DFT results

Crystal & Case & Method & Wiberg bond index of the Si–O bond to the leaving group & IAO atomic charge at the Si centre [e] & IAO charge q(O) of the leaving atom [e] \\
\hline
third activated complex of the reaction in which H$_{3}$PO$_{4}$ splits the silicon–oxygen bond of Si(OSiH$_{3}$)(OH)$_{2}$-OSiH$_{3}$ (a cluster mimicking SiO$_{2}$) in aqueous solution & 3 further explicit waters, etchant at 1 mol/L, associative path; at this point: Si-O breaks & ωB97M-V/SMD//B3LYP-D4 & 0.17 & 1.91 & -0.87 \\